First-principles data

* Ga4As2BiP (I-4): SOGGA highest zone-centre vibration of the computed cell 330.0 cm⁻¹, energy of mixing from Ga2AsBi and Ga2AsP in the I-42d structure 34.22 meV/atom
* CrHfAs$_2$ (P$\bar{3}$m1), +2% (0001) biaxial strain: PET-OMat-S (machine-learned potential) highest zone-centre vibration of the computed cell 230.0 cm⁻¹, energy relative to the unstrained cell 5.679 meV/atom, mean in-plane stress, positive in tension 2.056 GPa
* CsISO$_2$ (Cm): DFT-r2SCAN highest zone-centre vibration of the computed cell 769.9 cm⁻¹, energy of mixing from CsIO3 and CsIS3 in the R3m structure 70.88 meV/atom
* Si2STe3 (Cm): DFT (LDA) highest zone-centre vibration of the computed cell 505.4 cm⁻¹
* Te3SeO12 (P2): DFT-PBEsol highest zone-centre vibration of the computed cell 779.3 cm⁻¹, energy of mixing from TeO3 and SeO3 in the Pnna structure 7.390 meV/atom, hole mass (harmonic mean over directions) 2.527 m_e
* Cd3Ga3Sb3SeS2 (Cm): DFT-HSE06 highest zone-centre vibration of the computed cell 302.0 cm⁻¹, energy of mixing from CdGaSbSe and CdGaSbS in the R3m structure -0.036 meV/atom
* B2Al2NAs2P (P1): DFT-HSE06 highest zone-centre vibration of the computed cell 830.4 cm⁻¹, energy of mixing from B2Al2NP3 and B2Al2NAs3 in the C2 structure -8.839 meV/atom
* Ba4Si2Se3S5 (P1): r²SCAN+D3(BJ)-ATM highest zone-centre vibration of the computed cell 532.3 cm⁻¹